With phonons alone in PBEsol, at 300 K, we obtain for HfTiInN (hafnium titanium indium nitride) (space group #164) an electronic mean free path ℓ at T = 300 K of 8.6 nm.

Calculations on rock-salt ScAs (space group Fm-3m) with phonons alone in r2SCAN, at 300 K yield an electronic mean free path ℓ at T = 300 K of 30.2 nm.

With phonons alone in PBEsol, at 300 K, we obtain for Sb1 Sc1 Te1 (space group #129) an electronic mean free path ℓ at T = 300 K of 13.6 nm.

With phonons alone in PBEsol, at 300 K, we obtain for Cu3In2Ga intermetallic (space group #191) an electronic mean free path ℓ at T = 300 K of 13.9 nm.

With phonons alone in PBEsol, at 300 K, we obtain for CsThAu4 (space group P6/mmm) an electronic mean free path ℓ at T = 300 K of 9.1 nm.

With phonons alone in PBEsol, at 300 K, we obtain for Hf2InB2 (space group P63/mmc) an electronic mean free path ℓ at T = 300 K of 12.9 nm.

With phonons alone in r2SCAN, at 300 K, we obtain for La3SnC (space group Pm-3m) an electronic mean free path ℓ at T = 300 K of 2.8 nm.

With phonons alone in PBEsol, at 300 K, we obtain for Cu5Al intermetallic (space group #189) an electronic mean free path ℓ at T = 300 K of 24.1 nm.

Calculations on BaCo2Al9 (space group P6/mmm) with phonons alone in r2SCAN, at 300 K yield an electronic mean free path ℓ at T = 300 K of 24.7 nm.

With phonons alone in PBEsol, at 300 K, we obtain for MgNiH3 (magnesium nickel hydride) (space group #221) an electronic mean free path ℓ at T = 300 K of 14.0 nm.

Calculations on SrCoRuAs2 (strontium cobalt ruthenium arsenide) (space group #119) with phonons alone in PBEsol, at 300 K yield an electronic mean free path ℓ at T = 300 K of 5.2 nm.

With phonons alone in PBEsol, at 300 K, we obtain for LiAu5 intermetallic (space group #189) an electronic mean free path ℓ at T = 300 K of 21.5 nm.

Calculations on YPt intermetallic (space group #63) with phonons alone in PBEsol, at 300 K yield an electronic mean free path ℓ at T = 300 K of 8.3 nm.

Calculations on CaLa3Si4 (calcium lanthanum silicide) (space group #38) with phonons alone in PBEsol, at 300 K yield an electronic mean free path ℓ at T = 300 K of 3.5 nm.

Calculations on KZn4SnAs2 (potassium zinc tin arsenide) (space group #187) with phonons alone in PBEsol, at 300 K yield an electronic mean free path ℓ at T = 300 K of 8.8 nm.

Calculations on Re2Ga intermetallic (space group #194) with phonons alone in PBEsol, at 300 K yield an electronic mean free path ℓ at T = 300 K of 5.1 nm.

With phonons alone in PBEsol, at 300 K, we obtain for AlB2-type YB2 an electronic mean free path ℓ at T = 300 K of 10.1 nm.

Calculations on Ni3PbBiS2 (nickel lead bismuth sulfide) (space group #166) with phonons alone in PBEsol, at 300 K yield an electronic mean free path ℓ at T = 300 K of 11.7 nm.

With phonons alone in PBEsol, at 300 K, we obtain for SrPd2Ag3 intermetallic (space group #191) an electronic mean free path ℓ at T = 300 K of 23.6 nm.

With phonons alone in PBEsol, at 300 K, we obtain for BaGaH (barium gallium hydride) (space group #166) an electronic mean free path ℓ at T = 300 K of 7.0 nm.

With phonons alone in r2SCAN, at 300 K, we obtain for Th2Au intermetallic (space group #140) an electronic mean free path ℓ at T = 300 K of 2.5 nm.

Calculations on LiPt2Ga intermetallic (space group #139) with phonons alone in PBEsol, at 300 K yield an electronic mean free path ℓ at T = 300 K of 33.3 nm.

Calculations on CaNbN2 (calcium niobium nitride) (space group #166) with phonons alone in PBEsol, at 300 K yield an electronic mean free path ℓ at T = 300 K of 1.8 nm.

With phonons alone in PBEsol, at 300 K, we obtain for YCuSn (space group P63mc) an electronic mean free path ℓ at T = 300 K of 29.6 nm.